Computed values

According to r2SCAN meta-GGA, Pca2₁ Hf0.5Zr0.5O2 with 6.25% La on cation sites, compensated by vacancies on 1.56% of O sites ((001) film at -1% biaxial strain, one quasi-random Hf15Zr15La2O63 cell, single domain, axis 1 the long one and 3 along the polarization as counted from fluorite) (remark: not checked against measurements) has a stiffness coefficient C44 of 87 GPa, a stiffness coefficient C55 of 81 GPa and a stiffness coefficient C66 of 118 GPa.

At the DFT (PBEsol) level, polar orthorhombic (Pca21) HfO2 with Sn on 6.25% of the cation sites ((111) film at +2% biaxial strain, one quasi-random Hf30Sn2O64 cell, single domain, axis 1 the long one and 3 along the polarization as counted from fluorite) (remark: not checked against measurements) shows a stiffness coefficient C44 of 84 GPa, a stiffness coefficient C55 of 62 GPa and a stiffness coefficient C66 of 111 GPa.